With r2SCAN+rVV10, we obtain for C$_{14}$H$_{11}$N$_{3}$O$_{2}$ [P-1] an elastic tensor component C$_{11}$ of 26.8 GPa, an elastic tensor component C$_{12}$ of 6.1 GPa, an elastic tensor component C$_{13}$ of 4.9 GPa, an elastic tensor component C$_{22}$ of 18.2 GPa, an elastic tensor component C$_{23}$ of 7.1 GPa and an elastic tensor component C$_{33}$ of 15.5 GPa.

Calculations on Ga$_{4}$LuTi$_{2}$ [I4/mmm] with r2SCAN meta-GGA yield an E$_{form}$ of -0.6 eV/atom.

With r2SCAN meta-GGA, we obtain for CCl$_{3}$Gd$_{3}$ [I4$_{1}$32] a volume dependence of the magnetic moment, ∂ln m/∂ln V of 0.09 and a bulk modulus (K) of 52.6 GPa.

With r2SCAN meta-GGA, we obtain for AlGa$_{6}$Sc$_{5}$ [Immm] a computed band gap E$_{g}$ of 0.0 eV.

Calculations on CaCuSe$_{3}$Y [Cmcm] with r2SCAN meta-GGA yield a hole effective mass along c of 0.55 m₀, a hole effective mass along the a axis of 1.0 m₀ and a hole mass along the b-axis of 2.1 m₀.

Calculations on C$_{8}$H$_{16}$N$_{2}$O$_{4}$ [P2$_{1}$/c] with r2SCAN+rVV10 yield an effective mass of electrons at an angle of 2° to the crystallographic a axis of 14 m₀, an electron effective mass in a direction tilted 2 degrees from the perpendicular to the ab plane of 21 m₀ and an effective electron mass in the b direction of 21 m₀.

Calculations on HoPS [Pnma] with r2SCAN shifted to the HSE06 gap yield an a-axis refractive index at 589 nm of 3.84, a refractive index at 589 nm for light polarized along b of 3.99 and a refractive index for 589 nm light polarised parallel to the c-axis of 3.21.

Calculations on Pd$_{2}$PtSb [F-43m] with r2SCAN meta-GGA yield an ω$_{p}$ of 7.12 eV, a Fermi velocity v$_{F}$ (rms) of 7.98 ×10⁵ m/s and a ρλ of 7.96 ×10⁻¹⁶ Ω m².

With r2SCAN+rVV10 shifted to the HSE06 gap, we obtain for PaRb$_{2}$Sm$_{2}$Te$_{6}$ [C2/m] a long-wavelength index of refraction of 2.32, an ion-clamped dielectric constant of 5.40, an index of refraction at 589 nm of 2.52, an optical birefringence (λ → ∞) of 0.195, a birefringence at 589 nm of 0.313 and a direct absorption onset at α = 1 μm⁻¹ of 2.21 eV.

Calculations on CuP$_{4}$Si$_{3}$ [Fmm2] with r2SCAN meta-GGA yield an average Bader charge of Cu of 0.27 e, an average Bader charge of Si of 1.92 e and an average Bader charge of P of -1.50 e.

Calculations on InRh$_{3}$Y$_{4}$ [P4/mmm] with r2SCAN meta-GGA yield an ε$_{1}$ at 633 nm of -1.5 and an imaginary dielectric function ε$_{2}$(633 nm) of 8.2.

Calculations on Br$_{2}$PuRbTe [Cmcm] with HSE06 hybrid DFT yield a computed band gap E$_{g}$ of 1.2 eV.

Calculations on CaBPO5 [P3121] with r2SCAN shifted to the HSE06 gap yield a direct absorption onset at α = 1 μm⁻¹ of 8.33 eV, a computed offset of the absorption onset above the band gap of 0.95 eV, a direct absorption onset at α = 10 μm⁻¹ of 9.10 eV, an absorption coefficient at 589 nm from direct transitions of 0.00 per μm and an ideal solar cell efficiency for a 0.5 μm thick absorber with direct absorption only of 0.0 %.

Calculations on SrPdGa [P-6m2] with r2SCAN meta-GGA yield a reflectance trough wavelength of 410 nm and a reflectivity at the dip of 36 %.

With r2SCAN meta-GGA, we obtain for AsCu$_{2}$PdSe$_{4}$ [I-4] an average Bader charge of Cu of 0.45 e, an average Bader charge of Pd of 0.11 e, an average Bader charge of As of 0.53 e and an average Bader charge of Se of -0.39 e.

Calculations on CTi$_{2}$ [R-3m] with r2SCAN meta-GGA yield an elastic tensor component C$_{11}$ of 331 GPa, an elastic tensor component C$_{12}$ of 88.0 GPa, an elastic tensor component C$_{13}$ of 60.0 GPa, an elastic tensor component C$_{33}$ of 232 GPa, an elastic tensor component C$_{44}$ of 40.9 GPa and an elastic tensor component C$_{14}$ of -34.9 GPa.

Calculations on C$_{3}$Cr$_{2}$Ga$_{3}$Nb$_{4}$ [C2/c] with r2SCAN meta-GGA yield a mean Nb Bader volume of 13.4 Å3, a mean Cr Bader volume of 10.4 Å3, a mean Ga Bader volume of 18.6 Å3 and a mean C Bader volume of 11.0 Å3.

Calculations on Ba$_{6}$PSb$_{3}$ [P2$_{1}$/c] with r2SCAN+rVV10 shifted to the HSE06 gap yield an index of refraction at 5° to the a-axis for a wavelength of 589 nm of 3.62, a refractive index at 589 nm for light polarized nearly perpendicular to the ab plane of 3.82 and a refractive index at 589 nm for light polarized along b of 3.88.

With r2SCAN+rVV10, we obtain for C14H10N6 [P-1] an energy above the ground-state hull of 279 meV atom⁻¹, an energy of cohesion of 5.23 eV/atom and a ρ$_{calc}$ of 1.49 g cm⁻³.

Calculations on CsAgInBr6 [C2] with r2SCAN+rVV10 yield a mean atomic volume of 38 Å3/atom.

With r2SCAN shifted to the HSE06 gap, we obtain for B$_{6}$Bi$_{3}$O$_{14}$ [P1] a computed offset of the absorption onset above the band gap of 0.29 eV, a direct absorption onset at α = 10 μm⁻¹ of 1.09 eV, an absorption coefficient at 589 nm from direct transitions of 10 per μm and an ideal solar cell efficiency for a 0.5 μm thick absorber with direct absorption only of 20.6 %.

With r2SCAN meta-GGA, we obtain for Ga$_{3}$NbRu$_{4}$ [Pmmm] a Nb 4d electron count per atom (filled states) of 3.9, a barycentre of the filled part of the Nb 4d band referenced to the Fermi energy of -3.55 eV, a Ru 4d electron count per atom (filled states) of 7.4, a barycentre of the filled part of the Ru 4d band referenced to the Fermi energy of -2.39 eV, a Ga 4s electron count per atom (filled states) of 1.0 and a barycentre of the filled part of the Ga 4s band referenced to the Fermi energy of -7.51 eV.

Calculations on AsHfPZr [P6$_{3}$mc] with r2SCAN meta-GGA yield an absorptive part of the interband relative permittivity at 0.5 eV of 50, an absorptive part of the interband relative permittivity at 0.75 eV of 40, an absorptive part of the interband relative permittivity at 1 eV of 34, an absorptive part of the interband relative permittivity at 1.25 eV of 28, an absorptive part of the interband relative permittivity at 1.5 eV of 23 and an absorptive part of the interband relative permittivity at 2 eV of 17.

With r2SCAN+rVV10 shifted to the HSE06 gap, we obtain for Sr2H2IBr [P4mm] a n$_{⊥c}$ (λ = 589 nm) of 2.01 and a refractive index for 589 nm light polarised parallel to the c-axis of 2.02.